Simulation summary

rev-vdW-DF2 with spin-orbit coupling predicts that monolayer PtSe2 on a polar monolayer of CuInP2Se6 (√3×√3 on 1×1 cells, rotated by 30°, the polar layer strained to fit, as the polar layer's dipole switches from away from PtSe2 to toward it) (remark: not checked against measurements) has a valence-band offset shift Δ[E_v(PtSe2) − E_v(polar layer)] of -0.254 eV and a change in the interlayer electrostatic potential offset (mean over PtSe2 atoms minus mean over polar-layer atoms) of 0.231 V. GGA-PBEsol predicts that the (411) twin boundary in θ-CuAl2 (remark: not checked against measurements) has a grain boundary energy per unit area of 0.465 J/m². ωB97M-V/SMD//B3LYP-D4 with no outer waters predicts that [Fe(NH3)4(H2O)2]³⁺(aq) (octahedral, S = 5/2) has a HOMO level of -10.913 eV, an E(LUMO) (may correspond to a diffuse state) of -2.064 eV, a solvation energy from a continuum solvent model of -1832.4 kJ mol⁻¹ and an electric dipole moment μ (centre-of-mass origin) of 1.65 D. r2SCAN+rVV10 predicts that the band of the wag of CH2 bonded to C and Si (one mode per cell) at the reacting site after the step O-H* + Si(nPr)Cl3 → O-Si(nPr)Cl2* + HCl on α-cristobalite SiO2(101) slab bearing 4.9 single silanols (≡Si-OH) per square nanometer of surface (lateral cell size 1.6 nm²) (remark: such values missed their lab check in r2SCAN+rVV10; the product may have lower forms) has a harmonic vibrational frequency of 1223 1/cm.